First-principles data

When CuSn4 (No. 68) (uniaxial [010] strain of +2%, laterally clamped) is calculated with DFT-PBEsol, the density of states within about 0.2 eV of the Fermi level is 0.441 states/eV per atom and the uniaxial stress, positive in tension is 2.159 GPa.